Simulation summary

r²SCAN+rVV10 gives interstitial Ar in BiSbTe3 (P2/m) (chemically ordered alloy) a r_min(Ar–Te), charge state q = 0 of 3.16 Å.